PBE gives zinc-blende MgSe an energy difference ΔE with respect to the P63mc phase of -0.04 meV per atom.
PBE predicts that 21R-SiC (R3m) has an energy difference ΔE with respect to the P63mc phase of 0.08 meV per atom.
r²SCAN predicts that ordered ZnS<sub>0.5</sub>Se<sub>0.5</sub> (R3m) (remark: doubtful: it includes the strain energy of another functional's geometry) has an energy difference ΔE with respect to the P63mc phase of -1.70 meV per atom.
PET-OMat-S (machine-learned potential) gives ZnS (P6<sub>3</sub>/mmc) an energy difference ΔE with respect to the P63mc phase of 343.5 meV per atom.
PET-OMat-S+D3(BJ) (machine-learned potential) gives SnS<sub>2</sub> (Fd-3m) an energy difference ΔE with respect to the P63mc phase of 0.55 meV per atom.
revPBE+D3(BJ) predicts that CdS (R3m) (remark: doubtful: it includes the strain energy of another functional's geometry) has an energy difference ΔE with respect to the P63mc phase of 0.14 meV per atom.
MACE-MPA-0+D3(BJ) (machine-learned potential) predicts that 2H-BaMnO3 (P63/mmc) has an energy difference ΔE with respect to the P63mc phase of 0.41 meV per atom.
r²SCAN predicts that PtS2 (Pa-3) (remark: doubtful: it includes the strain energy of another functional's geometry) has an energy difference ΔE with respect to the P63mc phase of 280.8 meV per atom.
vdW-DF gives beta-AgI (P6<sub>3</sub>mc) (B4-type starting model) an energy difference ΔE with respect to the P63mc phase of -2.11 meV per atom.
LDA gives hexagonal GaTe (P63/mmc) (remark: doubtful: it includes the strain energy of another functional's geometry) an energy difference ΔE with respect to the P63mc phase of 0.31 meV per atom.
MACE-MPA-0 (machine-learned potential) gives zinc-blende SnC (F-43m) an energy difference ΔE with respect to the P63mc phase of -2.02 meV per atom.
Stillinger-Weber (force field) gives zinc-blende GaN (remark: doubtful: it includes the strain energy of another functional's geometry) an energy difference ΔE with respect to the P63mc phase of -387.8 meV per atom.
PBE predicts that WC-type MoN (P-6m2) (remark: doubtful: it includes the strain energy of another functional's geometry) has an energy difference ΔE with respect to the P63mc phase of 97.64 meV per atom.
MACE-MPA-0 (machine-learned potential) gives zinc-blende GeC (F-43m) an energy difference ΔE with respect to the P63mc phase of -11.38 meV per atom.
PBE gives HfC (P-6m2) an energy difference ΔE with respect to the P63mc phase of 211.4 meV per atom.
PET-OMAD-S (machine-learned potential) predicts that NiAs-type MgS (P63/mmc) has an energy difference ΔE with respect to the P63mc phase of -47.58 meV per atom.